1. LuY2Pt (Pnma), compare: mixture: BEEF-vdW BEEF-vdW formation energy -0.671 eV atom⁻¹, σ(ΔE_f) over the BEEF-vdW ensemble 0.111 eV atom⁻¹, uncertainty in the energy above the competing-phase mixture 13 meV per atom, proportion of ensemble members predicting it to be more stable than the competing-phase mixture 0.0 %
2. PtGe2 (Pnnm), compare: mixture: BEEF-vdW BEEF-vdW formation energy -0.275 eV atom⁻¹, σ(ΔE_f) over the BEEF-vdW ensemble 0.115 eV atom⁻¹, uncertainty in the energy above the competing-phase mixture 30 meV per atom, proportion of ensemble members predicting it to be more stable than the competing-phase mixture 25 %
3. TbTh2Al6 (P6/mmm), compare: mixture: BEEF-vdW BEEF-vdW formation energy -0.450 eV atom⁻¹, σ(ΔE_f) over the BEEF-vdW ensemble 0.088 eV atom⁻¹, uncertainty in the energy above the competing-phase mixture 46 meV per atom, proportion of ensemble members predicting it to be more stable than the competing-phase mixture 35 %
4. Ba5Cl2F8 (R3m), compare: mixture: BEEF-vdW BEEF-vdW formation energy -3.755 eV atom⁻¹, σ(ΔE_f) over the BEEF-vdW ensemble 0.250 eV atom⁻¹, uncertainty in the energy above the competing-phase mixture 10 meV per atom, proportion of ensemble members predicting it to be more stable than the competing-phase mixture 0.0 %